Calculated properties

r2SCAN+rVV10 gives C3N (space group C2/m, no. 12) a volumetric mass density of 2.54 g/cm^3, an energy above the convex hull of competing phases of 222 meV atom⁻¹, a crystal binding energy relative to isolated atoms of 6.77 eV/atom and a N(E_F) of 0.02 per eV per atom.
r2SCAN predicts that Cu3F12Tl4 (space group R-3, no. 148) has a volumetric mass density of 7.00 g/cm^3 and a crystal binding energy relative to isolated atoms of 3.50 eV/atom.
r2SCAN predicts that HfZrNi2 (space group Amm2) has a volumetric mass density of 9.89 g/cm^3, an energy above the convex hull of competing phases of 1 meV atom⁻¹, a crystal binding energy relative to isolated atoms of 5.82 eV/atom and a N(E_F) of 0.50 per eV per atom.
r2SCAN predicts that O6Tc2Ti (space group P2_1/c, no. 14) has a volumetric mass density of 5.78 g/cm^3, an energy above the convex hull of competing phases of 4 meV atom⁻¹ and a crystal binding energy relative to isolated atoms of 6.02 eV/atom.
r2SCAN gives trisodium orthovanadate (Na3VO4) (space group Pmn2_1, no. 31) a volumetric mass density of 2.60 g/cm^3, an energy above the convex hull of competing phases of -101 meV atom⁻¹ and a crystal binding energy relative to isolated atoms of 4.75 eV/atom. When Na3VO4 (cubic) is measured, the density is 2.722 g/cm³.
r2SCAN gives F4HgSr (space group I4_1/amd, no. 141) a volumetric mass density of 6.63 g/cm^3 and a crystal binding energy relative to isolated atoms of 3.88 eV/atom.
r2SCAN+D4 predicts that Ge2HS4Br (space group P1) has a volumetric mass density of 3.09 g/cm^3 and an energy above the convex hull of competing phases of 7 meV atom⁻¹.
r2SCAN predicts that CuFe2KO4 (space group Pc, no. 7) has a volumetric mass density of 3.91 g/cm^3, an energy above the convex hull of competing phases of 70 meV atom⁻¹ and a crystal binding energy relative to isolated atoms of 4.63 eV/atom.
r2SCAN+D4 gives PS3Zn (space group C2/m, no. 12) a volumetric mass density of 3.22 g/cm^3 and an energy above the convex hull of competing phases of 0 meV atom⁻¹. When PS3Zn (C2/m) is measured, the density is 3.24 g/cm³ (monoclinic, calculated from lattice parameters, X-ray).
r2SCAN+rVV10 predicts that Cs2S3Ti (space group Cmcm, no. 63) has a volumetric mass density of 3.05 g/cm^3, an energy above the convex hull of competing phases of 95 meV atom⁻¹ and a crystal binding energy relative to isolated atoms of 4.18 eV/atom.
r2SCAN predicts that GaPtZn (space group P4/nmm, no. 129) has a volumetric mass density of 10.58 g/cm^3, a crystal binding energy relative to isolated atoms of 3.86 eV/atom and a N(E_F) of 0.373 per eV per atom.
r2SCAN+rVV10 gives AuLuTe2 (space group P3m1, no. 156) a volumetric mass density of 8.75 g/cm^3, an energy above the convex hull of competing phases of 138 meV atom⁻¹ and a crystal binding energy relative to isolated atoms of 4.17 eV/atom.
PBE gives caesium hexafluorobismuthate (CsBiF6) (space group R-3, no. 148) a volumetric mass density of 4.43 g/cm^3, an energy above the convex hull of competing phases of -225 meV atom⁻¹ and a crystal binding energy relative to isolated atoms of 3.51 eV/atom.
r2SCAN gives In3Li2 (space group P4/m, no. 83) a volumetric mass density of 5.62 g/cm^3, a crystal binding energy relative to isolated atoms of 2.35 eV/atom and a N(E_F) of 0.30 per eV per atom.
r2SCAN+rVV10 predicts that AlF7ScTl (space group P-1, no. 2) (without spin polarization) has a volumetric mass density of 5.00 g/cm^3 and a crystal binding energy relative to isolated atoms of 5.34 eV/atom.
r2SCAN gives LiB6C (space group Amm2) a volumetric mass density of 2.34 g/cm^3, an energy above the convex hull of competing phases of -35 meV atom⁻¹ and a crystal binding energy relative to isolated atoms of 6.07 eV/atom.